| crystal | space group | theory | atomic volume [A^3/atom] |
|---|---|---|---|
| SrMn$_{2}$PtTe$_{6}$ | C2/m | DFT-r2SCAN | 32.6 |
| AlV$_{3}$N$_{4}$ | P6$_{3}$/mmc | DFT-r2SCAN | 8.4 |
| Nb$_{3}$Pd | Pm$\bar{3}$n | DFT-r2SCAN | 17.3 |
| PrEuTiO$_{4}$ | Pc | r²SCAN+U | 13.9 |